crystal	symmetry	theory	Voigt–Reuss–Hill shear modulus [GPa]	Young's modulus E in the Hill approximation [GPa]	enthalpy of mixing ΔH_mix from the F-43m end members GaSb and GaP [meV per atom]	Poisson's ratio (Voigt–Reuss–Hill average)	empirically predicted hardness H_V [GPa]	longitudinal sound velocity v_l (polycrystalline) [km s⁻¹]
Ga4Sb3P	P-43m	PET-MAD-S 1.6 (machine-learned potential)	32.42	81.10	51.67	0.251	4.895	4.296